Computed values

[RPBE//r2SCAN+rVV10] SiO2(101) (α-cristobalite) with a surface hydroxyl density of 4.9 nm⁻² in the form of single silanols, etch step (*O)3SiF + HF(g) + NH3(g) → (*O)2SiF2 + *OH + NH3(g) (HF breaking the Si-O back bond, with NH3 as the proton's relay), 1.63 nm² supercell (remark: not checked against measurements; a proton is already shared or passed in the adsorbed state): co-adsorption energy of both molecules before reaction (negative if bound) = -1.01 eV
[HSE06-D3(BJ)//r2SCAN+rVV10] NH2/NH-terminated β-Si3N4(0001) (6.0 NH2/nm², 6.0 NH/nm²), etch step (*N)2ZrF2 + HF(g) + H2O(g) → (*N)ZrF3 + *NH + H2O(g) (HF breaking the Zr-N back bond, with H2O as the proton's relay; once the site has reacted with 1 HF; Zr in place of the reacting Si atom; the site also has a dative bond to *NH; the site also has a dative bond to *NH2), cell area 1.50 nm² (remark: not checked against measurements; a proton is already shared or passed in the adsorbed state): co-adsorption energy of both molecules before reaction (negative if bound) = -1.41 eV